Q: What does r2SCAN+rVV10 give for Zn5S2SeTe2 (Cm)?
A: The mean electron mass is 0.14 m_e.

Task: estimate the GGA-PBEsol result for Ca3GeO5 (P-43m).
Answer: mean electron mass 0.42 m_e

Q: What does r2SCAN+rVV10 give for KLaIn2Br6 (R3) (remark: doubtful)?
A: The mean electron mass is 4.85 m_e.

Task: estimate the vdW-DF-cx result for Sc3SbSe2Te4 (R3m) (remark: doubtful: the gap is so narrow that the bands may be inverted).
Answer: mean electron mass 0.77 m_e

Q: What does r²SCAN give for Mg7S2Se3Te2 (R3m)?
A: The mean electron mass is 0.24 m_e.

Q: What does MGGAC give for In3Ga5Se5S3 (P3m1)?
A: The mean electron mass is 0.85 m_e.

Task: estimate the HSE06 result for Li2CaCd2Te4 (C2/m).
Answer: mean electron mass 0.22 m_e

Task: estimate the HSE06+D3(BJ) result for Sr3Bi2O4Te2 (R-3m).
Answer: mean electron mass 0.47 m_e